First-principles data

formula & symmetry & case & theory & remark & result \\
\hline
h-boron nitride & - & Al$_{B}$–C$_{B}$ pair, at the measured lattice, charge +1, atom: C with 3 N at 1.33 to 1.39 Å, part of the defect & r2SCAN meta-GGA & - & net Bader charge on C in the ground state 1.67 e \\
diarsenic triselenide & C2/m & Li$_{i}$ & r²SCAN+rVV10 & this charge state isn't settled & distance between Li and its nearest neighbor Se in the -1 charge state 2.67 angstrom \\
(100) LiF surface & - & reaction Li* + F* + Hacnac(g) → Li vacancy + Li(acnac)(g) + HF(g) (acnac = 4-iminopent-2-en-2-olate) at a top Li atom (originally bonded to 5 F), surface area of 1.18 nm² per cell & rev-vdW-DF2//r²SCAN+rVV10 & r2SCAN+rVV10 missed its lab check on which materials etch & overall reaction energy, normalised to the number of atoms removed 3.56 eV \\
near-interface O vacancy with 2 Al replacing 2 adjacent Hf, for monoclinic HfO$_2$(001) on amorphous SiO$_2$ & - & within monoclinic HfO$_2$, 0.2 Å away from interface no. 1 & r2SCAN meta-GGA & one site in one model; the defect moves or rebonds away from this site; a nearby site is lower; a lower state of another sort isn't counted; not checked against measurements & passivation reaction energy (negative if exothermic) exchanging atoms with fcc Al and hcp Hf (Fermi level at mid-gap of monoclinic HfO2) 5.09 eV \\
ordered Hf$_{0.5}$Zr$_{0.5}$O$_2$ & Pc & Si$_{Hf}$, N↑ − N↓ equivalent to 0 μB at q = 0 and 1 μB at q = -1, higher-lying local minimum at q = 0 & DD-r²SCAN & from an extrapolated curve; such barriers missed their lab check, and real ones can be far lower & height of the crossing point above the initial-state minimum in the configuration coordinate diagram, electron capture at q = 0 0.13 eV; Marcus-theory energy barrier to electron capture, initial charge 0 0.09 eV \\
an O vacancy with 2 N in place of 2 O beside it near the interface of amorphous SiO2 on amorphous InGaZnO4 & - & 1.6 Å into the amorphous SiO2 from interface 1 & HISS & one site in one model; includes a wider rearrangement of the stack; not checked against measurements & passivation reaction energy (negative if exothermic) exchanging atoms with N$_2$ molecules and O$_2$ molecules, Fermi level at mid-gap of amorphous InGaZnO$_4$ 8.67 eV \\
monoclinic hafnium(IV) oxide & - & La$_{Hf}$–Y$_{Hf}$ pair, charge -1, spin 1/2, about C1 symmetry, nucleus: La with 7 O at 2.24 to 2.44 Å, part of the defect, 2.3 Å from the atom with the most spin & HSE06 hybrid DFT & this charge is never the stable one; the isotropic part lacks core polarization & isotropic HFCC for lanthanum-139 173 MHz; anisotropic HF constant b of ¹³⁹La (defined by A∥ = a + 2b) 53.4 MHz \\
gallium monoarsenide & - & B$_{Ga}$–V$_{Ga}$ pair, charge 0, spin 3/2, about Cs symmetry, nucleus: As with 4 Ga at 2.45 to 2.47 Å, 8.35 Å from the atom with the most spin & HSE06 hybrid DFT & the ground state is unsure & net unpaired spin inside the atomic Voronoi polyhedron 0.040 electrons; net s-electron spin within the atom's projector augmented-wave sphere 0.002 electrons; l = 1 component of the spin population in the atom's PAW sphere 0.022 electrons \\